| formula | symmetry | method | energy of formation [eV/atom] |
|---|---|---|---|
| ScHfTiB$_{6}$ | #187 | r2SCAN+rVV10 | -1.04 |